Computed values

Calculations on a (100) film of CaIrP (about 8 Å thick (on the ordered crystal's own axes)) with GGA-PBEsol yield a work function of 3.34 eV.

Calculations on the (100) surface plane of Ge1 Ni3 in No. 139 (7.2 Å thick film) with HSE06 hybrid DFT yield a work function of 4.72 eV.

With HISS, we obtain for the (112̄0) surface plane of Au1 Ba1 Pd2 in No. 166 (11.6 Å thick film) a work function of 3.46 eV.

With GGA-PBEsol, we obtain for the (110) surface plane of Ga1 In1 La1 Y1 in No. 216 (10.5 Å thick film) a work function of 3.21 eV.

Calculations on a (110) film of BaY2Ag3 (about 8 Å thick (on the ordered crystal's own axes), with Eu for the outermost Ba) with r2SCAN meta-GGA yield a work function of 3.12 eV.

Calculations on a (001) surface slab of Rh1 Sb1 (thickness of about 10 Å, with substitution of the outermost Sb by Ge) with TM yield a work function of 4.41 eV.

Calculations on the (100) surface of La4In2O in I4/mmm (12.2 Å film) with r²SCAN+D3(BJ) yield a work function of 2.69 eV.

With GGA-PBEsol, we obtain for the (010) surface plane of C2 Mo1 U1 in No. 62 (7.9 Å thick film) a work function of 3.49 eV.

Calculations on the (110) surface plane of Hf1 Ir2 Sc1 in No. 123 (11.0 Å thick film) with vdW-DF-cx yield a work function of 4.33 eV.

With r²SCAN+SOC, we obtain for the (101) surface of V5RhPt4 in P4/mmm (10.6 Å film) a work function of 4.48 eV.

Calculations on the (110) surface plane of Ag1 Cu5 Ni2 in No. 25 (8.3 Å thick film) with r²SCAN+rVV10 yield a work function of 4.91 eV.

Calculations on the (001) surface of TiNi4P2 in P42/mnm (3.5 Å film) with GGA-PBEsol yield a work function of 4.84 eV.

Calculations on the (112̄0) surface plane of Cu1 F6 Pb1 in No. 148 (10.8 Å thick film) with DFT-LDA (remark: doubtful: a missing or small moment may come from starting with too little spin, or none) yield a work function of 8.43 eV.

With r²SCAN+SOC, we obtain for the (101̄0) surface plane of Au2 Cu1 Mg3 Y3 in No. 189 (19.6 Å thick film) a work function of 3.22 eV.

Calculations on a (101) surface slab of Ni1 Pt1 Ta4 (thickness of about 8 Å, with substitution of the outermost Ni by Pd) with r2SCAN meta-GGA yield a work function of 4.55 eV.

With HSE06 hybrid DFT, we obtain for the (010) surface plane of C1 Cr1 Mo1 Si2 Y2 in No. 8 (5.6 Å thick film) (remark: doubtful: the run may have ended in a false, metastable or unconverged electronic or spin state) a work function of 3.82 eV.

Calculations on the (100) surface of IrSn4 in P4/nbm (12.7 Å film) with TASK yield a work function of 4.08 eV.

With HSEsol, we obtain for the (001) surface plane of Co2 Ni2 Pt1 in No. 12 (12.1 Å thick film) (remark: doubtful: the run may have ended in a false, metastable or unconverged electronic or spin state) a work function of 4.09 eV.

With r2SCAN meta-GGA, we obtain for the (100) surface plane of Co3 Ru2 in No. 12 (7.2 Å thick film) a work function of 4.61 eV.

Calculations on the (100) surface plane of Rh2 Y1 Zn4 in No. 136 (11.0 Å thick film) with GGA-PBEsol yield a work function of 4.18 eV.

Calculations on the (111) surface plane of C1 Ni6 Zn2 in No. 225 (8.3 Å thick film) with r2SCAN meta-GGA yield a work function of 5.20 eV.

With DFT-LDA, we obtain for the (001) surface plane of Ru6 Sc5 Zr1 in No. 71 (20.2 Å thick film) a work function of 3.91 eV.

Calculations on the (100) surface of Co3Ga2Ge2 in Immm (9.7 Å film) with SG4 yield a work function of 4.63 eV.

With rev-vdW-DF2, we obtain for a sheet of Sc2Sb2Se3Te3 in Cm (3 layers) (remark: doubtful) a work function of 4.25 eV.

Calculations on a freestanding sheet of I3 Ni1 in No. 148 (2-layer-thick film) with r²SCAN+rVV10 yield a work function of 5.90 eV.

With HSE06 hybrid DFT, we obtain for the (001) surface plane of Ag2 Te3 in No. 71 (5.0 Å thick film) a work function of 5.56 eV.

Calculations on the (112̄0) surface plane of Ag1 Co2 Ru1 in No. 156 (7.9 Å thick film) with DFT-LDA yield a work function of 4.38 eV.

With r2SCAN meta-GGA, we obtain for the (010) surface plane of Ag1 Hf1 Sc1 in No. 62 (9.5 Å thick film) a work function of 3.35 eV.

With BLYP, we obtain for the (100) surface plane of C6 Ti3 V2 Zr1 in No. 12 (13.7 Å thick film) a work function of 3.66 eV.

Calculations on the (112̄0) surface plane of F2 Tl1 V1 in No. 166 (6.5 Å thick film) with GGA-PBEsol yield a work function of 3.26 eV.

Calculations on the (110) surface plane of Ir1 Mg1 Ru1 Sn1 in No. 216 (6.7 Å thick film) with SG4 yield a work function of 4.42 eV.

Calculations on the (101) surface plane of Ga4 Sc1 Ta2 in No. 139 (12.6 Å thick film) with r2SCAN meta-GGA yield a work function of 4.56 eV.